First-principles data

At the r2SCAN+rVV10 level, K2PdAs2 (#63) (at 300 kelvin) shows a 50% thermal conductivity accumulation frequency at 100 nm grain size of 33 cm^-1 and a 90% thermal conductivity accumulation frequency at 100 nm grain size of 98 cm^-1.
According to r2SCAN+rVV10, BaYCuTe3 (#63) (at 300 kelvin) has a 50% thermal conductivity accumulation frequency at 100 nm grain size of 43 cm^-1 and a 90% thermal conductivity accumulation frequency at 100 nm grain size of 107 cm^-1.
At the DFT-r2SCAN level, In2TeO6 (#58) (at 300 kelvin) shows a 50% thermal conductivity accumulation frequency at 100 nm grain size of 78 cm^-1 and a 90% thermal conductivity accumulation frequency at 100 nm grain size of 164 cm^-1.
According to DFT-r2SCAN, AuCrS4 (P2/m) (at 300 K) has a 50% thermal conductivity accumulation frequency at 100 nm grain size of 93 cm^-1 and a 90% thermal conductivity accumulation frequency at 100 nm grain size of 176 cm^-1.
According to r2SCAN+rVV10, SbS2 (#12) (at 300 kelvin) has a 50% thermal conductivity accumulation frequency at 100 nm grain size of 49 cm^-1 and a 90% thermal conductivity accumulation frequency at 100 nm grain size of 126 cm^-1.
According to r2SCAN+rVV10, Mg2TeSe (#122) (at 300 kelvin) has a 50% thermal conductivity accumulation frequency at 100 nm grain size of 53 cm^-1 and a 90% thermal conductivity accumulation frequency at 100 nm grain size of 101 cm^-1.
At the r2SCAN+U level, NiSnF6 (#148) (at 600 kelvin) shows a 50% thermal conductivity accumulation frequency at 100 nm grain size of 69 cm^-1 and a 90% thermal conductivity accumulation frequency at 100 nm grain size of 168 cm^-1.
At the r2SCAN+U+rVV10 level, TiOCl (#59) (at 300 kelvin) shows a 50% thermal conductivity accumulation frequency at 100 nm grain size of 127 cm^-1 and a 90% thermal conductivity accumulation frequency at 100 nm grain size of 410 cm^-1.